DFT results

At the HSE06 level, Cs3LaBi2S6 (C2/m) shows a computed band gap of 2.86 eV.